Calculated properties

1. ordered Zr0.5Ti0.5CoNiZn (P-4m2): BEEF-vdW (remark: doubtful: it includes the strain energy of another functional's geometry) alloy formation enthalpy from the I-4m2 parent compounds TiCoNiZn and ZrCoNiZn 5.912 meV atom⁻¹
2. ordered Zr0.75Ti0.25CoNiZn (I-42m): DFT-r2SCAN (remark: doubtful: the cell and its end members may not have kept one structure) alloy formation enthalpy from the I-4m2 parent compounds TiCoNiZn and ZrCoNiZn 0.856 meV atom⁻¹